DFT results

Task: estimate the DFT-r2SCAN result for B2SeS2 (I41md, #109).
Answer: maximum polar LO phonon wavenumber 828 cm-1

Q: What does DFT-r2SCAN give for Li2B4O7 (I41cd, #110)?
A: The maximum polar LO phonon wavenumber is 1492 cm-1.

Q: What does DFT-r2SCAN give for HfTi2Pt4Sb4 (I-42m, #121)?
A: The maximum polar LO phonon wavenumber is 264 cm-1.

Task: estimate the r²SCAN and r²SCAN+rVV10 result for ordered ZnTe0.25Se0.75 (R3m, #160).
Answer: maximum polar LO phonon wavenumber 246 cm-1